Q: What does HSE06 give for Ag2CdSe3SiTe (Cm) (under 1 GPa)?
A: The calculated lowest direct bandgap is 1.319 eV and the direction-averaged hole mass mh (harmonic mean) is 0.800 m_e.

Task: estimate the r²SCAN result for Ag7Zn3 (C2/m) ((001) biaxial strain, ε = -3%).
Answer: N(E) within ~0.2 eV of EF 0.235 states/eV per atom, E_strained − E_unstrained 9.981 meV per atom and mean in-plane stress σ∥ (positive = tensile) -3.187 GPa

Task: estimate the r²SCAN result for AsW (Pnma).
Answer: bulk modulus B0 192 GPa

Task: estimate the PBEsol result for Nb3VC3 (R3m).
Answer: volume per atom 11.6 Å^3/atom

Task: estimate the r²SCAN result for Cu3IrSc4 (I4/mmm) (ordered, space group I4/mmm, 42% unlike pairs).
Answer: N(E) within ~0.4 eV of EF 0.637 states/eV per atom and configurational energy (P4/mmm ordering taken as zero) -14.98 meV per atom

Task: estimate the PBEsol result for MnPtCo3Ni3 (Amm2) (+1% biaxial strain in the (010) plane).
Answer: N(E) within ~0.2 eV of EF 1.178 states/eV per atom, spin polarization near EF -32.71 %, largest local spin magnetic moment μ_spin 2.945 μ_B, E_strained − E_unstrained 1.134 meV per atom and mean in-plane stress σ∥ (positive = tensile) 1.974 GPa

Q: What does HSE06 give for AgGaO4Zn2 (Ama2)?
A: The reflectance at 589 nm is 13.49 %, the refractive index at a wavelength of 589 nm is 2.098, the absorption index k at 589 nm is 0.322, the refractive index at a wavelength of 193 nm is 1.991 and the absorption index k at 193 nm is 0.445.

Task: estimate the PBEsol+DMFT result for Fe4Ni5 (I4/m).
Answer: largest long-lived d-shell local moment in the paramagnetic state 1.938 μ_B and max. instantaneous d moment 2.425 μ_B

Task: estimate the rVV10 result for tetragonal CHN (I4mm) (at 1 GPa).
Answer: volume per atom 11.4 Å^3/atom

Q: What does PBEsol give for CrTaTi (Imma)?
A: The N(E) within ~0.2 eV of EF is 0.899 states/eV per atom, the polycrystalline shear modulus in the Voigt-Reuss-Hill approximation is 64.11 GPa, the Hill Young's modulus EH is 173.5 GPa, the ν (Hill average) is 0.353, the longitudinal sound speed in the polycrystalline material is 5.195 km/s and the transverse sound velocity vt of the polycrystalline aggregate is 2.478 km/s.

Task: estimate the vdW-DF-cx result for Mo3Se6Te2Ti (Imm2) (under 2 GPa).
Answer: N(E) within ~0.4 eV of EF 0.423 states/eV per atom

Q: What does PET-OMat-S (machine-learned potential) give for Ba2GeMg6Si2 (Ima2)?
A: The volume per atom is 26.2 Å^3/atom.

Task: estimate the SevenNet-l3i5 (machine-learned potential) result for ordered Mg1.5Zn0.25Cd0.25CoSi (Cm).
Answer: enthalpy of formation -0.20 eV per atom

Q: What does PBEsol give for Al2CoCuPt2Ti2 (P-4m2) ([001]–[100] shear strain: +3%) (remark: not the ground state)?
A: The mean NN distance is 2.575 angstrom, the distance from platinum to the closest atom in its first coordination shell is 2.586 angstrom and the d_max from Pt to its first coordination shell is 2.666 angstrom.

Q: What does PBE0 give for PbCd4S3Se2 (R3m)?
A: The calculated lowest direct bandgap is 2.244 eV.

Q: What does HSE06+BSE give for C4H5N3O2 (P1) (uniaxial strain ε = +1.5% along [100])?
A: The binding energy of the first direct exciton is 2.665 eV and the lowest dipole-allowed exciton energy is 2.270 eV.